DFT results

Within B2GP-PLYP-D3(BJ)//ωB97X-D3(BJ), the gas-phase ion-pair formation e⁻ + Mo(allyl)(CO)2 → Mo(allyl)(CO)⁻ + CO⁺ + e⁻ (remark: not checked against measurements; a ground state's spin is unsure; spin-contaminated) is found to have a thermochemical threshold at 0 K of 15.04 eV.
F⁺ fragment ion production via e⁻ + ReOF → ReO + F⁺ + 2e⁻ in the gas phase was studied in CCSD(T)//ωB97X-D3(BJ) (remark: not checked against measurements; some of this molecule's thresholds have a large triples correction; a ground state's spin is unsure; lacks the spin-orbit correction), where its thermochemical threshold at 0 K equals 23.13 eV.
the gas-phase dissociative ionization e⁻ + borazine → H5B3N3⁺ (SMILES [B]1NBNBN1) + H + 2 e⁻ was studied in ωB97M-V//ωB97X-D3(BJ) (remark: not checked against measurements), where its thermochemical threshold at 0 K equals 11.21 eV.
Within r2SCAN-D4//ωB97X-D3(BJ), the gas-phase electron-impact dissociative ionization SiH(OH)3 + e⁻ → OH⁺ + SiH(OH)2 + 2e⁻ (remark: not checked against measurements) is found to have a thermochemical threshold at 0 K of 18.53 eV.
Within PBE0-D3(BJ)//ωB97X-D3(BJ), the gas-phase dissociative electron attachment e⁻ + GaMe2(GeH3) → GaMe(GeH3)⁻ + CH3 (remark: not checked against measurements) is found to have a thermochemical threshold at 0 K of 1.53 eV.
Within CCSD(T)//ωB97X-D3(BJ), Br⁺ fragment ion production via e⁻ + BHBr → BH + Br⁺ + 2e⁻ in the gas phase (remark: not checked against measurements) is found to have a thermochemical threshold at 0 K of 15.16 eV.
Within ωB97M-V//ωB97X-D3(BJ), the gas-phase dissociative electron attachment e⁻ + WF5(OEt) → WF5⁻ + OEt (remark: not checked against measurements; a structure keeps a stray imaginary mode) is found to have a thermochemical threshold at 0 K of 1.38 eV.
Within B2GP-PLYP-D3(BJ)//ωB97X-D3(BJ), the gas-phase dissociative ionization e⁻ + InMe(OEt) → In(OEt)⁺ + CH3 + 2 e⁻ (remark: not checked against measurements) is found to have a thermochemical threshold at 0 K of 8.82 eV.
Within r2SCAN-D4//ωB97X-D3(BJ), the gas-phase ion-pair formation e⁻ + TaHCl4 → TaCl4⁺ + H⁻ + e⁻ (remark: not checked against measurements) is found to have a thermochemical threshold at 0 K of 8.83 eV.
the gas-phase dipolar dissociation e⁻ + In(O2CH) → In⁺ + O2CH⁻ + e⁻ was studied in CCSD(T)//ωB97X-D3(BJ) (remark: not checked against measurements), where its thermochemical threshold at 0 K equals 6.79 eV.
the gas-phase dissociative ionization e⁻ + Ni(PF3)3 → Ni(PF3)2 + PF3⁺ + 2 e⁻ was studied in PBE0-D3(BJ)//ωB97X-D3(BJ) (remark: not checked against measurements), where its thermochemical threshold at 0 K equals 12.78 eV.
Within CCSD(T)//ωB97X-D3(BJ), CHF2CF2CHF⁺ formation from gas-phase CHF2CF2CH2F (e⁻ + CHF2CF2CH2F → CHF2CF2CHF⁺ + H + 2e⁻) (parent molecule: 1,1,2,2,3-pentafluoropropane) is found to have a thermochemical threshold at 0 K of 13.57 eV.
the gas-phase ion-pair formation e⁻ + Hhfac → CF3C(OH)CC(O)CF3⁺ (rearranged) + H⁻ + e⁻ (parent molecule: hexafluoroacetylacetone (enol)) was studied in r2SCAN-D4//ωB97X-D3(BJ) (remark: not checked against measurements), where its thermochemical threshold at 0 K equals 13.63 eV.
Within PBE0-D3(BJ)//ωB97X-D3(BJ), the gas-phase DEA pathway of Rh(SiH3)(CO)3 with Rh(CO)3⁻ as the ionic fragment and SiH3 as the neutral fragment (remark: not checked against measurements) is found to have a thermochemical threshold at 0 K of 0.47 eV.
Within r2SCAN-D4//ωB97X-D3(BJ), H⁺ fragment ion production via e⁻ + SiHF2 → SiF2 + H⁺ + 2e⁻ in the gas phase (remark: not checked against measurements) is found to have a thermochemical threshold at 0 K of 15.60 eV.
Within B2GP-PLYP-D3(BJ)//ωB97X-D3(BJ), the gas-phase ion-pair formation e⁻ + GeMe3(OMe) → GeMe3⁺ + OCH3⁻ + e⁻ (remark: not checked against measurements) is found to have a thermochemical threshold at 0 K of 8.81 eV.